First-principles data

isolated In atom on suspended defect-free single-layer h-BN, strained 6% biaxially in tension, at the energy maximum along the penetration reaction coordinate by r²SCAN+rVV10 → d$_⊥$ from the sheet mid-plane 0.60 angstrom, electrons lost by In according to Bader charge analysis 1.10 e, m$_{Hirshfeld}$(In) 0.14 μ_B, total magnetic moment 1 μ_B, d$_{min}$(In–N) 2.11 angstrom, d$_{min}$(In–B) 2.14 angstrom
single Sc adatom on a free-standing pristine 1T-HfSe$_2$ monolayer, at the site where it adsorbs by r²SCAN+rVV10 (remark: this method missed its lab check) → d$_⊥$ from the sheet mid-plane 2.61 angstrom
Cs adatom on free-standing 1H-MoSe$_2$ monolayer with a MoSe_6 vacancy, one Mo removed with all six nearest Se, at the site where it adsorbs by r²SCAN+rVV10 (remark: this method missed its lab check) → d$_⊥$ from the sheet mid-plane 3.02 angstrom
one H atom on free-standing graphene with a divacancy rebuilt as three pentagons and three heptagons, at the point of landing by r²SCAN+rVV10 → absolute height relative to the sheet midplane 1.29 angstrom, atoms-in-molecules (Bader) charge of the hydrogen atom 0.10 e, magnetic moment in the PAW sphere of H 0.00 μ_B, minimum interatomic distance d$_{min}$ between guest hydrogen and the sheet's carbon 1.11 angstrom, maximum displacement d$_{max}$ of any atom in the sheet 0.32 angstrom, total spin magnetic moment 0.00 μ_B
one Y atom on free-standing monolayer 1T-HfSe2 with two Se vacancies, one in each face and as close as they can be, at its deepest site by r²SCAN+rVV10 → d$_⊥$ from the sheet mid-plane 2.31 angstrom, electrons lost by Y according to Bader charge analysis 1.23 e, d$_{min}$(Y–Se) 2.71 angstrom, d$_{min}$(Y–Hf) 3.18 angstrom
free-standing defect-free H-phase WSe$_2$ monolayer with one Ti adatom, at 4% biaxial tensile strain, at the site where it adsorbs by r²SCAN+rVV10 (remark: this method missed its lab check) → d$_⊥$ from the sheet mid-plane 3.04 angstrom
one C atom on free-standing monolayer h-BN with a four-atom hole (one B and its three neighbours), where it lands by r²SCAN+rVV10 (remark: bonds of the sheet break open) → absolute height relative to the sheet midplane 0.12 angstrom, atoms-in-molecules (Bader) charge of the carbon atom -1.48 e, magnetic moment in the PAW sphere of C 0.82 μ_B, minimum interatomic distance d$_{min}$ between guest carbon and the sheet's boron 1.49 angstrom, maximum displacement d$_{max}$ of any atom in the sheet 0.34 angstrom, total spin magnetic moment 2 μ_B
Hf single atom on freestanding graphene with a one-hexagon pore whose 6 edge atoms are singly passivated by F, at the energy maximum along the penetration reaction coordinate by r²SCAN+rVV10 → d$_⊥$ from the sheet mid-plane 1.94 angstrom, electrons lost by Hf according to Bader charge analysis 1.33 e, m$_{Hirshfeld}$(Hf) 1.38 μ_B, total magnetic moment 2 μ_B, d$_{min}$(Hf–F) 2.06 angstrom, d$_{min}$(Hf–C) 2.07 angstrom
one Cl atom on free-standing monolayer h-BN with a tetravacancy centred on a missing N (the N and its three neighbours) whose 6 edge atoms are O, at a site away from the opening by r²SCAN+rVV10 → absolute height relative to the sheet midplane 2.56 angstrom, lateral dist. to defect center 4.94 angstrom, minimum interatomic distance d$_{min}$ between guest chlorine and the sheet's nitrogen 2.54 angstrom
one S atom on free-standing graphene with a six-carbon vacancy (one hexagon) functionalized with 6 H atoms, one per rim carbon, at the point of landing by r²SCAN+rVV10 → absolute height relative to the sheet midplane 1.91 angstrom, atoms-in-molecules (Bader) charge of the sulfur atom -0.08 e, magnetic moment in the PAW sphere of S 0.00 μ_B, minimum interatomic distance d$_{min}$ between guest sulfur and the sheet's carbon 1.83 angstrom, maximum displacement d$_{max}$ of any atom in the sheet 0.58 angstrom, total spin magnetic moment 0.00 μ_B
lone Cs adatom on a suspended 1H-MoS$_2$ sheet, one layer thick, where the three S columns around one ring are vacant, at the energy maximum along the penetration reaction coordinate by r²SCAN+rVV10 → d$_⊥$ from the sheet mid-plane 0.00 angstrom, electrons lost by Cs according to Bader charge analysis 0.38 e, m$_{Hirshfeld}$(Cs) 0.05 μ_B, total magnetic moment 1 μ_B, d$_{min}$(Cs–Mo) 2.50 angstrom, d$_{min}$(Cs–S) 3.44 angstrom
single Sr atom on free-standing graphene with a divacancy, 4 rim atoms replaced by N and O in turn, at the energy maximum along the penetration reaction coordinate by r²SCAN+rVV10 → d$_⊥$ from the sheet mid-plane 0.23 angstrom, electrons lost by Sr according to Bader charge analysis 1.57 e, m$_{Hirshfeld}$(Sr) 0.00 μ_B, total magnetic moment 0.0 μ_B, d$_{min}$(Sr–N) 2.30 angstrom, d$_{min}$(Sr–O) 2.39 angstrom